Simulation summary

compound, space group, system, method, result
Ca3P2As4Cl4, P3m1, on the lattice of Pb3P2As4Cl4, rev-vdW-DF2, average nearest-neighbor distance ⟨dNN⟩ 2.557 Å; average distance from the Ca site to the atoms in its nearest-neighbour shell 3.062 Å
VNbCB, "R3m, no. 160", "+3% uniaxial deformation along [0001], cell otherwise fixed", PBE, average nearest-neighbor distance ⟨dNN⟩ 2.183 Å; minimum distance from C to its nearest neighbors 2.152 Å; maximum first-shell bond length around carbon 2.232 Å
NaH2P3O9, "P-1, no. 2", in the NaH2As3O9 lattice, r²SCAN, average nearest-neighbor distance ⟨dNN⟩ 1.459 Å; average distance from the P site to the atoms in its nearest-neighbour shell 1.621 Å
HgZnSSe, R3m, "+2% uniaxial strain along [0001], other dimensions held", PBEsol, average nearest-neighbor distance ⟨dNN⟩ 2.423 Å; minimum distance from Se to its nearest neighbors 2.486 Å; maximum first-shell bond length around selenium 2.654 Å
ordered Sn0.8Ge0.2Se2, "P-3m1, no. 164", "+2.4% uniaxial deformation along [1-100], cell otherwise fixed", PBE+D3(BJ), average nearest-neighbor distance ⟨dNN⟩ 2.703 Å; minimum distance from Se to its nearest neighbors 2.630 Å; maximum first-shell bond length around selenium 2.747 Å
ordered HfS1.5Se0.5, "P3m1, no. 156", "[0001], [11-20] shear strain component = +1.12%", PBE+D3(BJ), average nearest-neighbor distance ⟨dNN⟩ 2.562 Å; minimum distance from Hf to its nearest neighbors 2.532 Å; maximum first-shell bond length around hafnium 2.669 Å
Ba3HfTi2O9, Amm2, "+2% uniaxial strain along [001], other dimensions held", PBE, average nearest-neighbor distance ⟨dNN⟩ 2.129 Å; minimum distance from Hf to its nearest neighbors 2.036 Å; maximum first-shell bond length around hafnium 2.206 Å
SrAl2TiO6, "R32, no. 155", in the SrAl2ZrO6 lattice, r²SCAN, average nearest-neighbor distance ⟨dNN⟩ 1.921 Å; average distance from the Ti site to its 3 nearest neighbors 1.925 Å
ordered Hf0.25Zr0.75O2, "Pm, no. 6", +2.4% biaxial (001) strain at constant perpendicular cell length, PBEsol, average nearest-neighbor distance ⟨dNN⟩ 2.085 Å; minimum distance from Zr to its nearest neighbors 2.053 Å; maximum first-shell bond length around zirconium 2.281 Å
NaNiS2, "C2/c, no. 15", in the NaNiSe2 lattice, PBEsol, average nearest-neighbor distance ⟨dNN⟩ 2.386 Å; average distance from the S site to its 2 nearest neighbors 2.170 Å
InGa2P3, Cm, "+2.25% uniaxial strain along [100], other dimensions held", PBEsol, average nearest-neighbor distance ⟨dNN⟩ 2.397 Å; minimum distance from Ga to its nearest neighbors 2.356 Å; maximum first-shell bond length around gallium 2.433 Å
Cd2AsI, P3m1, +3% shear strain between [0001] and [1-100], PBE+D3(BJ), average nearest-neighbor distance ⟨dNN⟩ 2.682 Å; minimum distance from I to its nearest neighbors 3.023 Å; maximum first-shell bond length around iodine 3.030 Å
W2MoO9, "P-3m1, no. 164", +2.4% biaxial (11-20) strain at constant perpendicular cell length, PBEsol, average nearest-neighbor distance ⟨dNN⟩ 1.897 Å; minimum distance from O to its nearest neighbors 1.877 Å; maximum first-shell bond length around oxygen 2.008 Å
anatase-type ZrO2, I41/amd, "+3% biaxial strain in the (001) plane, other dimensions held", PBEsol, average nearest-neighbor distance ⟨dNN⟩ 2.123 Å; minimum distance from O to its nearest neighbors 2.123 Å; maximum first-shell bond length around oxygen 2.152 Å
InGaAl4As6, "P3m1, no. 156", in the InGaAl4P6 lattice, PBEsol, average nearest-neighbor distance ⟨dNN⟩ 2.377 Å; average distance from the As site to its 4 nearest neighbors 2.396 Å
Ge3C, P3m1, +1.5% shear strain between [1-100] and [0001], PBEsol, average nearest-neighbor distance ⟨dNN⟩ 2.116 Å; minimum distance from Ge to its nearest neighbors 1.981 Å; maximum first-shell bond length around germanium 2.455 Å
CsB2C6, "Amm2, no. 38", "+1.6% uniaxial deformation along [010], cell otherwise fixed", PBE, average nearest-neighbor distance ⟨dNN⟩ 1.670 Å; minimum distance from C to its nearest neighbors 1.426 Å; maximum first-shell bond length around carbon 1.546 Å
CdMnTi2O6, "R3, no. 146", +1.5% biaxial (0001) strain at constant perpendicular cell length, PBE, average nearest-neighbor distance ⟨dNN⟩ 1.958 Å; minimum distance from Mn to its nearest neighbors 2.129 Å; maximum first-shell bond length around manganese 2.328 Å
WVS2Se2, "P3m1, no. 156", in the WMoS2Se2 lattice, PBE+D3(BJ), average nearest-neighbor distance ⟨dNN⟩ 2.419 Å; average distance from the V site to its 6 nearest neighbors 2.412 Å
AuCu3Sn4, "P-6m2, no. 187", "[1-100], [0001] shear strain component = +3.6%", PBEsol, average nearest-neighbor distance ⟨dNN⟩ 2.588 Å; minimum distance from Au to its nearest neighbors 2.648 Å; maximum first-shell bond length around gold 2.858 Å
Mg5ZnO6, "P31m, no. 157", "[11-20], [0001] shear strain component = +2.25%", PBE, average nearest-neighbor distance ⟨dNN⟩ 1.987 Å; minimum distance from Mg to its nearest neighbors 1.981 Å; maximum first-shell bond length around magnesium 2.004 Å
L12 NbRu3, "Pm-3m, no. 221", -2.4% biaxial (001) strain at constant perpendicular cell length, PBEsol, average nearest-neighbor distance ⟨dNN⟩ 2.657 Å; minimum distance from Nb to its nearest neighbors 2.657 Å; maximum first-shell bond length around niobium 2.690 Å
In3P2Sb, "I-4m2, no. 119", in the In3As2Sb lattice, PBE, average nearest-neighbor distance ⟨dNN⟩ 2.715 Å; average distance from the P site to its 4 nearest neighbors 2.683 Å
YZn5, P6/mmm, on the lattice of YNi5, PBEsol, average nearest-neighbor distance ⟨dNN⟩ 2.458 Å; average distance from the Zn site to the atoms in its nearest-neighbour shell 2.397 Å